tetragonal Y2Au3Ga4Al [P-4m2] was studied in r²SCAN, where its ⟨q_Bader⟩(Y) equals 1.77 e, its ⟨q_Bader⟩(Au) equals -1.47 e, its ⟨q_Bader⟩(Ga) equals -0.11 e and its ⟨q_Bader⟩(Al) equals 1.32 e.

monoclinic CrSn(PO4)2 [P2_1/m] was studied in r2SCAN+U, where its ⟨q_Bader⟩(Cr) equals 1.58 e, its ⟨q_Bader⟩(Sn) equals 2.69 e, its ⟨q_Bader⟩(P) equals 3.88 e and its ⟨q_Bader⟩(O) equals -1.50 e.

Within r2SCAN+rVV10, UBr2Cl [Cmcm] is found to have a ⟨q_Bader⟩(U) of 2.03 e, a ⟨q_Bader⟩(Br) of -0.66 e and a ⟨q_Bader⟩(Cl) of -0.70 e.

Within r²SCAN, Ag2Co2US6 [C2/m] is found to have a ⟨q_Bader⟩(Ag) of 0.47 e, a ⟨q_Bader⟩(Co) of 0.77 e, a ⟨q_Bader⟩(U) of 2.07 e and a ⟨q_Bader⟩(S) of -0.76 e.

Within r²SCAN, LaCu2In4 [Pnma] is found to have a ⟨q_Bader⟩(La) of 1.36 e, a ⟨q_Bader⟩(Cu) of -0.50 e and a ⟨q_Bader⟩(In) of -0.09 e.

Within r2SCAN+rVV10, CsHg2AuCl8 [P-1] is found to have a ⟨q_Bader⟩(Cs) of 0.89 e, a ⟨q_Bader⟩(Hg) of 0.87 e, a ⟨q_Bader⟩(Au) of 0.87 e and a ⟨q_Bader⟩(Cl) of -0.44 e.

Within r2SCAN+U, orthorhombic Ca3Ni2O7 [Cmc2_1] is found to have a ⟨q_Bader⟩(Ca) of 1.59 e, a ⟨q_Bader⟩(Ni) of 1.52 e and a ⟨q_Bader⟩(O) of -1.11 e.

Within r²SCAN, orthorhombic PdSnSe [Pca2_1] is found to have a ⟨q_Bader⟩(Pd) of -0.31 e, a ⟨q_Bader⟩(Sn) of 0.83 e and a ⟨q_Bader⟩(Se) of -0.51 e.

Within r²SCAN, orthorhombic Nb2Co2Ni [Immm] is found to have a ⟨q_Bader⟩(Nb) of 1.08 e, a ⟨q_Bader⟩(Co) of -0.83 e and a ⟨q_Bader⟩(Ni) of -0.51 e.

orthorhombic FeCo3Zn2 [Cmmm] was studied in r²SCAN, where its ⟨q_Bader⟩(Fe) equals 0.31 e, its ⟨q_Bader⟩(Co) equals -0.16 e and its ⟨q_Bader⟩(Zn) equals 0.08 e.

Within r²SCAN, NbCrSi [Pnma] is found to have a ⟨q_Bader⟩(Nb) of 0.95 e, a ⟨q_Bader⟩(Cr) of 0.40 e and a ⟨q_Bader⟩(Si) of -1.35 e.

Y2FeCoSi2 [P-4m2] was studied in r²SCAN, where its ⟨q_Bader⟩(Y) equals 1.54 e, its ⟨q_Bader⟩(Fe) equals -0.44 e, its ⟨q_Bader⟩(Co) equals -0.60 e and its ⟨q_Bader⟩(Si) equals -1.01 e.